First-principles data

| Compound | Space group | Case | Functional | Remark | Result |
|---|---|---|---|---|---|
| Cu2ZnSiS4 | Pmn21 | Ta substituting for Zn, 1 in 4 | LDA | - | total spin magnetic moment of the cell 0.937 μB; largest single-site spin moment (m$_{max}$) 0.509 μB |
| 3R-ScCuO$_{2}$ | - | Rh-for-Cu substitution, 1 out of 13 | r2SCAN | doubtful | total spin magnetic moment of the cell 0.000 μB; largest single-site spin moment (m$_{max}$) 0.000 μB |
| tetragonal silicon(IV) sulfide | I-42d | Pd-for-Si substitution, 1 out of 8 | r2SCAN | - | total spin magnetic moment of the cell 1.999 μB; largest single-site spin moment (m$_{max}$) 0.600 μB |
| Ag2Mo2O7 | P-1 | Hg substituting for Ag (5-fold site), 1 in 8 | LDA | doubtful | total spin magnetic moment of the cell 0.000 μB; largest single-site spin moment (m$_{max}$) 0.000 μB |
| wolframite-type zinc molybdenum oxide | - | Mg-for-Mo substitution, 1 out of 4 | SOGGA11 | - | total spin magnetic moment of the cell 4 μB; largest single-site spin moment (m$_{max}$) 0.701 μB |
| Cs$_{2}$NaFeBr$_{6}$ | I4/mmm | Ba-for-Cs substitution, 1 out of 6 | r2SCAN+rVV10 | not the ground state | total spin magnetic moment of the cell 14 μB; largest single-site spin moment (m$_{max}$) 3.970 μB |
| CdZn$_{2}$S$_{3}$ | P31m | As-for-S substitution (next to 2 Cd and 2 Zn), 1 out of 18 | TM | - | total spin magnetic moment of the cell 1 μB; largest single-site spin moment (m$_{max}$) 0.238 μB |
| wolframite-type nickel(II) molybdate | - | P-for-Ni substitution, 1 out of 4 | r2SCAN | not the ground state; doubtful | total spin magnetic moment of the cell 5 μB; largest single-site spin moment (m$_{max}$) 1.607 μB |
| NiAs-type titanium(II) selenide | - | Fe-for-Ti substitution, 1 out of 18 | HSE03 | - | total spin magnetic moment of the cell 4.625 μB; largest single-site spin moment (m$_{max}$) 3.007 μB |
| Ba$_{3}$CaFe$_{2}$O$_{9}$ | P-3m1 | neutral Fe monovacancy, 30-atom host supercell | r2SCAN+rVV10 | - | total spin magnetic moment of the cell 2 μB; largest single-site spin moment (m$_{max}$) 2.391 μB |
| N$_{2}$S$_{3}$Cl$_{2}$ (chlorothiodithiazyl chloride) | - | As-for-S substitution (site 3 of 3) in a sheet, 1 out of 15 | r2SCAN | - | total spin magnetic moment of the cell 1 μB; largest single-site spin moment (m$_{max}$) 0.148 μB |
| titanium(IV) oxide-II | Pbcn | Na-for-Ti substitution, 1 out of 8 | r2SCAN | - | total spin magnetic moment of the cell 3 μB; largest single-site spin moment (m$_{max}$) 0.748 μB |
| CoAsO4 | Pnc2 | Ni substituting for Co, 1 in 4 | PBEsol | - | total spin magnetic moment of the cell 1.006 μB; largest single-site spin moment (m$_{max}$) 0.882 μB |
| CaCo6Sb4 | P-6m2 | Ge substituting for Sb (9-fold site), 1 in 12 | HSE06 | doubtful | total spin magnetic moment of the cell 22.02 μB; largest single-site spin moment (m$_{max}$) 1.579 μB |
| Fe5Sn | P-3m1 | neutral Sn-on-Fe antisite (next to 8 Fe and 3 Sn), 36-atom cell | LDA | doubtful | total spin magnetic moment of the cell 59.99 μB |
| K$_{2}$LiGaF$_{6}$ | Fm-3m | Zn-for-Ga substitution, 1 out of 4 | SCAN | - | total spin magnetic moment of the cell 1 μB; largest single-site spin moment (m$_{max}$) 0.248 μB |
| CsScS$_{2}$ | R-3m | Ti-for-Sc substitution, 1 out of 7 | PBEsol+SOC | - | total spin magnetic moment of the cell 0.999 μB; largest single-site spin moment (m$_{max}$) 0.673 μB; largest single-atom μ$_{orb}$ (magnitude) 0.005 μB |
| AsP3 | - | Se substituting for As in a sheet, 1 in 12 | r2SCAN+rVV10 | - | total spin magnetic moment of the cell 1 μB; largest single-site spin moment (m$_{max}$) 0.366 μB |
| davemaoite (monocalcium silicate) | Pm-3m | Lu-for-Ca substitution, 1 out of 8 | rMS-RPBEl | doubtful | total spin magnetic moment of the cell 0.326 μB; largest single-site spin moment (m$_{max}$) 0.022 μB |
| BaSr$_{3}$S$_{4}$ | Cmmm | neutral S monovacancy (next to 2 Ba and 4 Sr), 48-atom host supercell | PBEsol+D3 | doubtful | total spin magnetic moment of the cell 0.000 μB |
| Fr$_{2}$PdH$_{6}$ | Fm-3m | neutral interstitial H, 36-atom host supercell | PBEsol | - | total spin magnetic moment of the cell 1 μB |
| Li$_{2}$HgBr$_{4}$ | P-42m | neutral Br monovacancy, 28-atom host supercell | LAK | - | total spin magnetic moment of the cell 1 μB; largest single-site spin moment (m$_{max}$) 0.326 μB |
| orthorhombic barium silicide | - | W-for-Si substitution (site 2 of 3), 1 out of 16 | r2SCAN | - | total spin magnetic moment of the cell 4 μB; largest single-site spin moment (m$_{max}$) 1.847 μB |
| AuCuSeS$_{3}$ | P2$_{1}$/m | Ga-for-Se substitution, dopant: Ga, 12.5% | HSE06 | doubtful | total spin magnetic moment of the cell 1 μB |